{"compound": "rhombohedral Al3ScO6", "space_group": "#148", "method": "SevenNet-l3i5 (machine-learned potential)", "average volume per atom [Å^3/atom]": 10}
{"compound": "hexagonal Al2SeS", "space_group": "#187", "system": "under 2 GPa pressure", "method": "SevenNet-l3i5+D3(BJ) (machine-learned potential)", "average volume per atom [Å^3/atom]": 22}
{"compound": "rhombohedral CoNiO2", "space_group": "#166", "method": "DFT-PBEsol", "average volume per atom [Å^3/atom]": 9}
{"compound": "monoclinic GaIn3Cu4O8", "space_group": "#10", "method": "DFT-PBEsol", "average volume per atom [Å^3/atom]": 13}
{"compound": "hexagonal Ni6Si2Ge", "space_group": "#174", "system": "under 10 GPa pressure", "method": "DFT-r2SCAN", "average volume per atom [Å^3/atom]": 11}
{"compound": "orthorhombic CoMnB2", "space_group": "#31", "system": "uniaxial strain ∥ [100]: -0.5%", "method": "DFT-PBEsol", "average volume per atom [Å^3/atom]": 8}
{"compound": "rhombohedral VHf", "space_group": "#166", "method": "DFT-PBEsol", "average volume per atom [Å^3/atom]": 17}
{"compound": "MgHgZn4S6", "space_group": "R3m", "method": "PET-OMat-S (machine-learned potential)", "average volume per atom [Å^3/atom]": 22}